Calculated properties

With DFT-r2SCAN, we obtain for LaMg<sub>3</sub>P<sub>3</sub> (R-3, No. 148) a La-site V<sub>zz</sub> of -2.42 ×10²¹ V/m², an EFG asymmetry parameter η at the La site of 0.00, an unsigned quadrupole coupling constant (QCC) of La of 12.1 MHz, a position of the highest-frequency peak in the lanthanum NQR spectrum of 2.59 MHz, a Mg-site V<sub>zz</sub> of -0.76 ×10²¹ V/m² and an EFG asymmetry parameter η at the Mg site of 0.46.

With r2SCAN+U, we obtain for Ba<sub>2</sub>PaPuO<sub>6</sub> (P2<sub>1</sub>/c, No. 14) a Ba-site V<sub>zz</sub> of -8.32 ×10²¹ V/m², an EFG asymmetry parameter η at the Ba site of 0.19, an unsigned quadrupole coupling constant (QCC) of Ba of 47.5 MHz and a position of the highest-frequency peak in the barium NQR spectrum of 23.9 MHz.

Calculations on Ta<sub>3</sub>W (P2/m, No. 10) with DFT-r2SCAN yield a W-site V<sub>zz</sub> of -2.70 ×10²¹ V/m² and an EFG asymmetry parameter η at the W site of 0.17.

With DFT-r2SCAN, we obtain for Ba<sub>2</sub>Ag<sub>3</sub>Al (Fmmm, No. 69) an Al-site V<sub>zz</sub> of 1.10 ×10²¹ V/m², an EFG asymmetry parameter η at the Al site of 0.22, an unsigned quadrupole coupling constant (QCC) of Al of 3.91 MHz and a position of the highest-frequency peak in the aluminum NQR spectrum of 1.16 MHz.

With DFT-r2SCAN, we obtain for LaAuAl<sub>4</sub>Si<sub>2</sub> (R-3m, No. 166) a La-site V<sub>zz</sub> of 1.51 ×10²¹ V/m², an EFG asymmetry parameter η at the La site of 0.00, an unsigned quadrupole coupling constant (QCC) of La of 7.50 MHz, a position of the highest-frequency peak in the lanthanum NQR spectrum of 1.61 MHz, a Si-site V<sub>zz</sub> of -1.53 ×10²¹ V/m² and an EFG asymmetry parameter η at the Si site of 0.00.

Calculations on tin disulfide (P6<sub>3</sub>/mmc, No. 194) with r2SCAN+rVV10 yield a Sn-site V<sub>zz</sub> of 0.85 ×10²¹ V/m², an EFG asymmetry parameter η at the Sn site of 0.00, a S-site V<sub>zz</sub> of -4.82 ×10²¹ V/m², an EFG asymmetry parameter η at the S site of 0.00, an unsigned quadrupole coupling constant (QCC) of S of 8.08 MHz and a position of the highest-frequency peak in the sulfur NQR spectrum of 4.04 MHz.

Calculations on LaPd<sub>6</sub>Au<sub>5</sub> (Immm, No. 71) with DFT-r2SCAN yield a La-site V<sub>zz</sub> of 7.53 ×10²¹ V/m², an EFG asymmetry parameter η at the La site of 0.51, an unsigned quadrupole coupling constant (QCC) of La of 37.5 MHz and a position of the highest-frequency peak in the lanthanum NQR spectrum of 7.82 MHz.

Calculations on C<sub>9</sub>H<sub>7</sub>BrN<sub>2</sub>O<sub>4</sub> (P2<sub>1</sub>, No. 4) with r2SCAN+rVV10 yield a Br-site V<sub>zz</sub> of 74.5 ×10²¹ V/m², an EFG asymmetry parameter η at the Br site of 0.10, an unsigned quadrupole coupling constant (QCC) of Br of 556 MHz and a position of the highest-frequency peak in the bromine NQR spectrum of 278 MHz.

Calculations on W3Ge (Pm-3n) with DFT-r2SCAN yield a W-site V<sub>zz</sub> of -10.8 ×10²¹ V/m², an EFG asymmetry parameter η at the W site of 0.00 and a Ge-site V<sub>zz</sub> of 0.00 ×10²¹ V/m².

With DFT-r2SCAN, we obtain for CsAgGeF<sub>6</sub> (P312, No. 149) a Cs-site V<sub>zz</sub> of -4.98 ×10²¹ V/m², an EFG asymmetry parameter η at the Cs site of 0.00, an unsigned quadrupole coupling constant (QCC) of Cs of 0.413 MHz, a position of the highest-frequency peak in the cesium NQR spectrum of 0.088 MHz, an Ag-site V<sub>zz</sub> of 6.55 ×10²¹ V/m² and an EFG asymmetry parameter η at the Ag site of 0.00.

Calculations on NaAg<sub>5</sub>Cl<sub>12</sub> (P-1, No. 2) with r2SCAN+rVV10 yield a Na-site V<sub>zz</sub> of 1.19 ×10²¹ V/m², an EFG asymmetry parameter η at the Na site of 0.38, an unsigned quadrupole coupling constant (QCC) of Na of 3.00 MHz and a position of the highest-frequency peak in the sodium NQR spectrum of 1.54 MHz.

With r2SCAN+rVV10, we obtain for BaSr<sub>2</sub>GeO (P4/mmm, No. 123) an O-site V<sub>zz</sub> of -2.19 ×10²¹ V/m², an EFG asymmetry parameter η at the O site of 0.00, an unsigned quadrupole coupling constant (QCC) of O of 1.36 MHz and a position of the highest-frequency peak in the oxygen NQR spectrum of 0.407 MHz.

With DFT-r2SCAN, we obtain for Zr3PS3 (I4132) a S-site V<sub>zz</sub> of 3.20 ×10²¹ V/m², an EFG asymmetry parameter η at the S site of 0.23, an unsigned quadrupole coupling constant (QCC) of S of 5.38 MHz and a position of the highest-frequency peak in the sulfur NQR spectrum of 2.71 MHz.

With DFT-r2SCAN, we obtain for Ti<sub>2</sub>IrIn (P4/mmm, No. 123) a Ti-site V<sub>zz</sub> of 1.23 ×10²¹ V/m², an EFG asymmetry parameter η at the Ti site of 0.00, an unsigned quadrupole coupling constant (QCC) of Ti of 7.35 MHz, a position of the highest-frequency peak in the titanium NQR spectrum of 1.57 MHz, an In-site V<sub>zz</sub> of -10.8 ×10²¹ V/m² and an EFG asymmetry parameter η at the In site of 0.00.

Calculations on Cr2MnAl (Immm) with DFT-r2SCAN yield a Cr-site V<sub>zz</sub> of -0.91 ×10²¹ V/m², an EFG asymmetry parameter η at the Cr site of 0.33, an unsigned quadrupole coupling constant (QCC) of Cr of 3.29 MHz, a position of the highest-frequency peak in the chromium NQR spectrum of 1.67 MHz, a Mn-site V<sub>zz</sub> of -2.15 ×10²¹ V/m² and an EFG asymmetry parameter η at the Mn site of 0.50.

With r2SCAN+U, we obtain for CoP<sub>3</sub>O<sub>9</sub> (P2<sub>1</sub>2<sub>1</sub>2<sub>1</sub>, No. 19) a Co-site V<sub>zz</sub> of 18.9 ×10²¹ V/m², an EFG asymmetry parameter η at the Co site of 0.21, an unsigned quadrupole coupling constant (QCC) of Co of 192 MHz and a position of the highest-frequency peak in the cobalt NQR spectrum of 40.9 MHz.

Calculations on BaCa<sub>2</sub>Au<sub>9</sub> (R-3m, No. 166) with DFT-r2SCAN yield a Ba-site V<sub>zz</sub> of 10.7 ×10²¹ V/m², an EFG asymmetry parameter η at the Ba site of 0.00, an unsigned quadrupole coupling constant (QCC) of Ba of 61.2 MHz, a position of the highest-frequency peak in the barium NQR spectrum of 30.6 MHz, a Ca-site V<sub>zz</sub> of -0.14 ×10²¹ V/m² and an EFG asymmetry parameter η at the Ca site of 0.00.

Calculations on ordered Na<sub>0.5</sub>Li<sub>0.5</sub>CuF<sub>4</sub> (I422, No. 97) with DFT-r2SCAN yield a F-site V<sub>zz</sub> of 20.4 ×10²¹ V/m² and an EFG asymmetry parameter η at the F site of 0.15.

With DFT-r2SCAN, we obtain for CaRuGa (P4/nmm, No. 129) a Ca-site V<sub>zz</sub> of -0.16 ×10²¹ V/m², an EFG asymmetry parameter η at the Ca site of 0.00, an unsigned quadrupole coupling constant (QCC) of Ca of 0.160 MHz, a position of the highest-frequency peak in the calcium NQR spectrum of 0.034 MHz, a Ru-site V<sub>zz</sub> of 9.61 ×10²¹ V/m² and an EFG asymmetry parameter η at the Ru site of 0.00.

Calculations on LaRuGeSi<sub>2</sub> (I4mm, No. 107) with DFT-r2SCAN yield a La-site V<sub>zz</sub> of 0.70 ×10²¹ V/m², an EFG asymmetry parameter η at the La site of 0.00, an unsigned quadrupole coupling constant (QCC) of La of 3.48 MHz, a position of the highest-frequency peak in the lanthanum NQR spectrum of 0.745 MHz, a Ru-site V<sub>zz</sub> of -1.73 ×10²¹ V/m² and an EFG asymmetry parameter η at the Ru site of 0.00.

Calculations on Gd<sub>2</sub>CoSn<sub>4</sub> (Amm2, No. 38) with DFT-r2SCAN yield a Co-site V<sub>zz</sub> of -2.65 ×10²¹ V/m², an EFG asymmetry parameter η at the Co site of 0.85, an unsigned quadrupole coupling constant (QCC) of Co of 27.0 MHz and a position of the highest-frequency peak in the cobalt NQR spectrum of 5.32 MHz.

With DFT-r2SCAN, we obtain for lanthanum tungsten nitride (C2/c, No. 15) a W-site V<sub>zz</sub> of 15.2 ×10²¹ V/m² and an EFG asymmetry parameter η at the W site of 0.61.

Calculations on Ni<sub>2</sub>PaTeO<sub>8</sub> (Cmmm, No. 65) with r2SCAN+U yield a Ni-site V<sub>zz</sub> of -3.16 ×10²¹ V/m², an EFG asymmetry parameter η at the Ni site of 0.01, an unsigned quadrupole coupling constant (QCC) of Ni of 12.4 MHz, a position of the highest-frequency peak in the nickel NQR spectrum of 6.19 MHz, a Te-site V<sub>zz</sub> of -13.1 ×10²¹ V/m² and an EFG asymmetry parameter η at the Te site of 0.08.

With r2SCAN+rVV10, we obtain for RbAgHCl<sub>3</sub> (C2/m, No. 12) a H-site V<sub>zz</sub> of 2.03 ×10²¹ V/m², an EFG asymmetry parameter η at the H site of 0.04, an unsigned quadrupole coupling constant (QCC) of H of 0.141 MHz and a position of the highest-frequency peak in the hydrogen NQR spectrum of 0.107 MHz.